Calculations on Mn2NiZn3 [P4/mmm, no. 123] with BLYP yield a density of states within about 0.2 eV of the Fermi level of 0.636 states/eV per atom, a spin polarisation near the Fermi level of -43.32 % and a largest spin moment on one atom of 2.814 μB.